compound	space group	system	method	remark	result
NbN	P-6m2	dissolved Pd, rich limits set by the pure elements or spontaneous vacancies, ignoring other compounds	optB86b-vdW on r2SCAN geometries	the same calculation in r2SCAN missed its lab check; this route is in doubt	equilibrium E_a for N-vacancy-assisted diffusion from the ground-state site, Nb-rich 6.94 eV; equilibrium E_a for N-vacancy-assisted diffusion from the ground-state site, N-rich 14.95 eV
TaN	#187	solute Pt atoms, rich limits set by the pure elements or spontaneous vacancies, ignoring other compounds	RPBE on r2SCAN geometries	the same calculation in r2SCAN missed its lab check; this route is in doubt	equilibrium E_a for N-vacancy-assisted diffusion from the ground-state site, Ta-rich 7.98 eV; equilibrium E_a for N-vacancy-assisted diffusion from the ground-state site, N-rich 13.65 eV